Zn-Si co-doped wurtzite GaN with 12.5% Zn and 12.5% Si on the cation sites (stress-free, one quasi-random Ga36Zn6Si6N48 cell) was studied in r²SCAN+rVV10 (remark: not checked against measurements), where its c-axis longitudinal speed of sound under open-circuit conditions equals 8.26 km s⁻¹.
Within r2SCAN meta-GGA, complex of one Al atom on an Ca site and one Ca vacancy in Al4 Ca1 (space group #139) (remark: not checked against measurements) is found to have a binding energy of the complex for Ca vacancy and Al on Ca's site (positive = bound) of -0.01 eV.
Within RPBE//rev-vdW-DF2, the CN/ZrSi₂(021) adlayer (Si-terminated substrate, axes c < a < b) (0.92 nm² cell) (remark: not checked against measurements; the surface itself rearranges; may be far too high, as forms that rebuild the surface were set aside) is found to have a mean energy of formation per adspecies at a surface density of 15.3 nm⁻², relative to CH₄(g), NH₃(g) and H₂(g) of 3.03 eV.
Within DD-PBE0 on HSE06 geometries, the vacancy–oxygen complex (V_Si–Oᵢ) in β-trisilicon tetranitride (space group #176) (charge -3, spin 1/2, about Cs symmetry, nucleus: Si with 4 N at 1.62 to 1.79 Å, 4.82 Å from the atom with the most spin) is found to have a Voronoi spin population of the atom of 0.001 electrons.
A Ga atom (neighbours O at 1.92, 1.92, 1.97 and 1.99 Å; nearest metal Ga at 2.95 Å; 1.7 Å from the defect) with the most spin in its sphere at an O vacancy (charge +1; the missing O was bonded to 3 Ga; nearest metals Ga at 1.7 Å, Ga at 1.9 Å, Ga at 2.0 Å, Ga at 3.1 Å and Ga at 3.4 Å) in amorphous-phase Ga₂O₃ was studied in r2SCAN meta-GGA (remark: not checked against measurements; a learned potential made the glass; this method's Ga and In couplings were 30 to 70% too small in two measured radicals; the isotropic part lacks core polarization; this form is never the stable one in HSE06), where its Fermi contact term of the ⁶⁹Ga nucleus equals 1997 MHz, its smallest-magnitude principal value of the ⁶⁹Ga hyperfine tensor equals 1948 MHz, its ⁶⁹Ga HFC tensor principal value of intermediate magnitude equals 1949 MHz and its ⁶⁹Ga hyperfine tensor eigenvalue of greatest magnitude equals 2095 MHz.
Within ωB97X-D3(BJ), gaseous Rh(CO)(PMe3)⁺ (singlet, cation of: carbonyl(trimethylphosphine)rhodium) is found to have a ZPE correction of 3.377 eV.
La- and Nb-codoped o-Hf₀.₅Zr₀.₅O₂ (Pca2₁), La at 12.5% and Nb at 12.5% of the cation sublattice (stress-free, one quasi-random Hf12Zr12La4Nb4O64 cell, uniform polarization reversal with the polar and spacer layers swapping roles) was studied in HSE06 on r²SCAN+rVV10 geometries, where its theoretical energy band gap (at the transition state) equals 4.68 eV.
Randomly distributed Ni vacancies in Ni₂Si (dinickel silicide) (space group #62) (6.2 per 100 lattice sites, or 9% of the Ni sites) was studied in DFT (PBEsol), where its typical Si–Si nearest-neighbor distance equals 3.04 Å, its typical shortest Si–Ni distance for each Si atom equals 2.27 Å and its typical Ni–Ni nearest-neighbor distance equals 2.50 Å.
Interstitial W in monoclinic HfO2 (space group P21/c) (charge +2, atom: Hf with 7 O at 2.04 to 2.31 Å and 1 W at 2.55 Å, 2.5 Å from the defect) was studied in r²SCAN ΔSCF (remark: such values missed their lab check, which had only other elements; the frozen core may make Hf's shifts 10 to 20% too large; less sure, as charge may have moved towards the hole), where its binding-energy shift of the Hf 4f photoemission peak from its position in the defect-free material equals -0.71 eV and its screening contribution to the Hf 4f binding-energy shift with respect to the pristine crystal equals -0.43 eV.
Within rev-vdW-DF2, substitutional Si on the Co site 3.0 Å beneath the Co/Si-terminated (100) surface of CoSi (remark: this method missed its lab check on pure metals; metastable, as a structure with a displaced host atom lies lower) is found to have an energy of the impurity at this site relative to the same kind of site 4.3 Å deep (negative means more stable here) of -0.52 eV.
A hydrogen interstitial (Hᵢ) in cubic gallium(III) phosphide (charge +1) was studied in PBEsol (partly with r²SCAN force constants) + T-matrix (remark: not checked against measurements; the defect's scattering is probably a little low; a weak resonance can come from the cell's size; rough, as an atom is too loosely held to be harmonic), where its resonant frequency of phonon–defect scattering equals 1.5 THz.
Within HSE06 on r²SCAN geometries, an O atom (bonded to 1 Ga and 3 Zn at 1.87 to 2.01 Å) in amorphous Ga-Zn oxide (Ga:Zn = 1:2) (defect-free, quenched sample 2) (remark: such values missed their lab check; a learned potential made the glass) is found to have a ¹⁷O quadrupole coupling constant (C_Q) of 1.39 MHz.